Simulation summary

At the r²SCAN+D3(BJ)-ATM level, a Hf dopant on a Sc site (Hf_Sc) (next to 6 Cl) in B1 Cl12 Sc7 (space group R-3, rhombohedral) (substitution level 1/14) shows a substitution energy of 2.10 eV. At the GAM level, a Rh dopant on an Ir site (Rh_Ir) in Co1 Ga4 Ir2 (space group R-3m, rhombohedral) (substitution level 1/8) (remark: doubtful: it includes the strain energy of another functional's geometry) shows a substitution energy of -0.45 eV. At the rev-vdW-DF2 level, a Ta dopant on a Nb site (Ta_Nb) (site 1 of 3) in Al2 C2 Mo1 Nb3 (space group P3m1, trigonal) (substitution level 1/12) (remark: doubtful: it includes the strain energy of another functional's geometry) shows a substitution energy of -0.05 eV. At the GGA-PBEsol level, a Te dopant on a Ga site (Te_Ga) (site 1 of 2) in hexagonal Ga2S3 (substitution level 1/12) shows a substitution energy of 2.78 eV. At the GGA-PBEsol level, an As dopant on a Te site (As_Te) in Pb4 S2 Se1 Te1 (space group P-1, triclinic) (substitution level 1/4) shows a substitution energy of 1.20 eV. At the r²SCAN+D3(BJ) level, a F dopant on an O site (F_O) (next to 2 Ge) in Al1 Ge1 O5 Y1 (space group Pbam, orthorhombic) (substitution level 1/20) shows a substitution energy of 1.82 eV. According to optB88-vdW, Lu substituting for In (11-fold site) in Ni2In3 (space group P-3m1) (1 in 18) (remark: doubtful: it includes the strain energy of another functional's geometry) has a substitution energy of -0.69 eV. At the optB88-vdW level, a Cd dopant on a Pt site (Cd_Pt) (next to 3 Pt and 3 Te) in Pt2 Te3 (space group R-3m, rhombohedral) (substitution level 1/16) (remark: doubtful: it includes the strain energy of another functional's geometry) shows a substitution energy of 0.75 eV. According to HSE, an Ag dopant on a Mg site (Ag_Mg) in Ca2 Mg1 Zn3 (space group P6_3/mmc, hexagonal) (substitution level 1/6) has a substitution energy of -0.27 eV. According to BLYP, a Sn dopant on a Sb site (Sn_Sb) in Pd6 Sb3 Y2 (space group P31m, trigonal) (substitution level 1/9) (remark: doubtful: it includes the strain energy of another functional's geometry) has a substitution energy of 0.12 eV. According to vdW-DF3-opt1, a Ca dopant on a Hg site (Ca_Hg) in zinc-blende HgSe (space group F-43m, cubic) (substitution level 1/16) has a substitution energy of -3.08 eV. At the MACE-MPA-0 (machine-learned potential) level, a Ta dopant on a Pd site (Ta_Pd) in L12 PdCu3 (space group Pm-3m, cubic) (substitution level 1/8) shows a substitution energy of 1.30 eV. At the GGA-PBEsol level, Li substituting for Mg in Ca3MgO4 (space group Pmmm) (1 in 4) shows a substitution energy of 3.05 eV. According to GGA-PBEsol, Br substituting for Te in LaYBiTe (space group R3m) (1 in 7) has a substitution energy of 0.50 eV. According to PET-MAD-S 1.6 (machine-learned potential), Se substituting for N (next to 1 In and 5 Sc) in Sc2InN3 (space group P4/mmm) (1 in 24) has a substitution energy of 2.50 eV. At the PET-OMat-S (machine-learned potential) level, Fe substituting for Co in CoB (space group I41/amd) (1 in 16) shows a substitution energy of 0.07 eV.